Computed values

crystal, space group, case, theory, remark, result
GdPt2Si2, P4/nmm, "(100) surface, 6.3 Å film", HSE06 hybrid DFT, doubtful: it includes the strain energy of another functional's geometry, surface energy 1.52 J/m²
monoclinic CdClI, No. 11, "two-dimensional structure, 1-layer-thick film", DFT-LDA, -, ionization energy 6.63 eV
monoclinic CdMgTe3Zn(010) slab, No. 8, film thickness 8.9 Å, HISS+SOC, -, computed smallest direct gap 2.883 eV
K4W2OCl10, Fmmm, "Br substituting for Cl (3-fold site), 1 in 20", DFT (PBEsol), doubtful: it relaxed to a cell whose proportions differ from the given one's by over 8%, density of states within about 0.4 eV of the Fermi level 0.604 states/eV per atom
tetragonal Pt5Ru3(110) slab, No. 123, film thickness 9.6 Å, r2SCAN meta-GGA, doubtful, density of states within about 0.2 eV of the Fermi level 1.321 states/eV per atom
tetragonal AuPdSi2Sr, No. 119, "Ga atom occupying a Si lattice site, 1 out of 10", vdW-DF2, -, substitution energy -0.39 eV
cubic Al4CuNi3, No. 229, -, DFT (PBEsol), -, density of states within about 0.4 eV of the Fermi level 0.345 states/eV per atom
monoclinic C4Ti2V3(001) slab, No. 12, film thickness 12.7 Å, PET-OMAD-S (machine-learned potential), -, surface energy 2.13 J/m²
orthorhombic Au5MnNi6, No. 25, -, r2SCAN meta-GGA, -, computed band gap 0.00 eV
chalcopyrite As2BeGe(110) slab, -, film thickness 7.6 Å, r2SCAN meta-GGA, -, surface energy 0.93 J/m²
orthorhombic AlPdPt, No. 62, "Zn atom occupying an Al lattice site, 1 out of 8", r2SCAN meta-GGA, -, density of states within about 0.4 eV of the Fermi level 0.323 states/eV per atom
orthorhombic Ag4AlZn2, No. 65, "neutral Al vacancy, 28-atom cell, μ_i = μ_i(pure element)", PET-OMat-S (machine-learned potential), doubtful, formation energy 0.99 eV
Bi2S3Sb2Te3, -, "neutral Te vacancy (6-fold site) in a sheet, 20-atom supercell", HSE12, -, electron affinity 4.57 eV
hexagonal Ge2PtTi6, No. 189, "neutral Ge vacancy, 27-atom supercell", r2SCAN meta-GGA, -, mean outward shift of the defect site's first shell of neighbours 0.026 Å; largest shift of a host atom 0.123 Å
TiSi2, P3212, "Zr substituting for Ti, 1 in 9", DFT (PBEsol), -, density of states within about 0.4 eV of the Fermi level 0.420 states/eV per atom
Hf3Ti3Si4, Amm2, -, DFT-LDA, doubtful: it includes the strain energy of another functional's geometry, energy of mixing from Hf3Si2 and Ti3Si2 in the P4/mbm structure 30.71 meV/atom
rhombohedral Ge13Si3, No. 160, "Pb atom occupying a Ge lattice site (site 9 of 13), 1 out of 39", PET-OMAD-S (machine-learned potential), -, substitution energy 0.93 eV
tetragonal Al2CuSe4, No. 111, -, HSE12s, -, density of states within about 0.4 eV of the Fermi level 0.413 states/eV per atom
monoclinic Ag2Au2Ga, No. 15, -, r2SCAN meta-GGA, -, volume 17.2 Å³ per atom
orthorhombic Ca2Ge4Pt3Ta, No. 21, "Sb atom occupying a Ge lattice site (site 3 of 3), 1 out of 12", HSE06 hybrid DFT, -, density of states within about 0.4 eV of the Fermi level 0.315 states/eV per atom
cubic CaSnZn(110) slab, No. 216, film thickness 4.7 Å, HSE06 hybrid DFT, doubtful: it includes the strain energy of another functional's geometry, surface energy 0.77 J/m²
tetragonal Ge2Ni2Yb(100) slab, No. 139, film thickness 4.0 Å, r2SCAN meta-GGA, -, surface energy 1.38 J/m²
monoclinic SSb4SeTe4, No. 6, -, SCAN0, -, computed band gap 0.89 eV
monoclinic O7Si2SnZn, No. 15, "neutral interstitial Sn, 44-atom cell, μ_i = μ_i(pure element)", r2SCAN meta-GGA, -, formation energy 4.93 eV
tetragonal CuGe2LaNi(100) slab, No. 119, film thickness 6.3 Å, r2SCAN meta-GGA, -, work function 3.85 eV
Ti6Ir7Al16, Fm-3m, "Hg substituting for Al (13-fold site), 1 in 16", DFT (PBEsol), -, density of states within about 0.4 eV of the Fermi level 0.576 states/eV per atom
tetragonal MnSi2VY, No. 119, -, r2SCAN meta-GGA, doubtful, lowest optical phonon at the zone centre (negative if imaginary) 147.5 cm⁻¹
triclinic As4Ca3Hg4Mg, No. 1, -, r2SCAN meta-GGA, doubtful: the cell and its end members may not have kept one structure, energy of mixing from CaHgAs and MgHgAs in the C2/m structure 43.14 meV/atom
ScRhGa5, P4/mmm, "Au substituting for Rh, 1 in 4", r2SCAN+rVV10, -, substitution energy 1.88 eV
trigonal N6NbTiZr4, No. 156, "neutral N vacancy (site 6 of 6), 48-atom cell, μ_i = μ_i(pure element)", HSE06 hybrid DFT, doubtful: it includes the strain energy of another functional's geometry, formation energy 3.15 eV
1T-SiTe2, P-3m1, -, HSE06+D3(BJ), doubtful, density of states within about 0.4 eV of the Fermi level 0.293 states/eV per atom
MoAl5, P6322, "Sn substituting for Al (site 2 of 3), 1 in 30", DFT-LDA, doubtful: it includes the strain energy of another functional's geometry, substitution energy 1.12 eV